Simulation summary

MACE-MPA-0 (machine-learned potential) predicts that the (001) surface of CaNiGa2 in Cmcm (6.9 Å film) has a surface formation energy of 1.06 J/m².

HISS predicts that the (101) surface of LaPd4Sn2 in I4/mcm (14.6 Å film) (remark: doubtful: it includes the strain energy of another functional's geometry) has a surface formation energy of 1.21 J/m².

SOGGA predicts that LaRhSi2(001) surface in Cmcm (film 6.3 angstroms in thickness) (remark: doubtful: it includes the strain energy of another functional's geometry) has a surface formation energy of 1.54 J/m².

r²SCAN predicts that Hf6Fe5Co(001) surface in Immm (film 19.8 angstroms in thickness) (remark: doubtful) has a surface formation energy of 2.20 J/m².